Calculated properties

Formula; Space group; Method; Volume [Å³/atom]
LiYSSe; R3m; r2SCAN; 21.8
trigonal strontium ruthenium oxide (SrRu2O6); P-31m; LDA; 12.9